Computed values

HfNiPdSn (#216) by r²SCAN -> volume 16.5 Å³ per atom
In3AlP2Sb2 (#35), tin at the antimony position (Sn_Sb), 1 of 8 replaced by r²SCAN -> substitution energy 1.13 eV
Mg2RuIn (#194), lead at the indium position (Pb_In), 1 of 8 replaced by r²SCAN -> substitution energy 0.42 eV
Fe2CrCSn (#123) by MACE-MPA-0 (machine-learned potential) -> formation energy 0.04 eV per atom
BSeS (#2), neutral lithium interstitial (Li_i), 36 atoms per supercell by r²SCAN+D3(BJ) -> largest shift of a host atom 0.341 Å
ScInZnSe3 (#63) by HSE -> calculated band gap 1.85 eV
TiV2NbO8 (Pm) by GGA-PBEsol -> density of states within about 0.4 eV of the Fermi level 0.381 states/eV per atom, spin polarisation near the Fermi level 78.93 %, largest spin moment on one atom 1.246 μB
ZrFeCoGa (#216), neutral missing gallium atom (V_Ga), 32 atoms per supercell by BEEF-vdW -> density of states within about 0.4 eV of the Fermi level 1.004 states/eV per atom
RbNaPb2As2 (11-20) (#156), 6.4 Å slab by HSE -> electron affinity 2.97 eV
Bi2Sb2STe5 (#8) by SevenNet-l3i5+D3(BJ) (machine-learned potential) -> formation energy -0.23 eV per atom
Ti2TaMn (110) (#123), 16.8 Å slab by r²SCAN -> mean distance to the nearest neighbour 2.590 Å, distance between the film's outermost nuclei 14.67 Å, shortest distance between two atoms 2.460 Å
Ta2Nb2W7Mo (#156), neutral missing niobium atom (V_Nb) (14-fold site), 36 atoms per supercell by r²SCAN -> density of states within about 0.4 eV of the Fermi level 0.532 states/eV per atom
Sc8Te3Se9 (#5) by GGA-PBEsol -> formation energy -1.59 eV per atom
KHO (P21/c) by mBEEF -> calculated widest gap near the Fermi level 4.675 eV, calculated gap between filled and empty levels 4.675 eV
BaAuSn3 (#107) by mBEEF -> calculated band gap 0.00 eV
HfCo2Ga (#225) by r²SCAN -> density of states within about 0.4 eV of the Fermi level 0.434 states/eV per atom, spin polarisation near the Fermi level 49.10 %, largest spin moment on one atom 0.752 μB